Computed values

PBE+U gives tetragonal CuCrTaO4 [P4122] an E_f of -2.26 eV per atom.

PBE gives trigonal MgCdZn2O4 [P3m1] an atomic volume of 13.4 Å³/atom.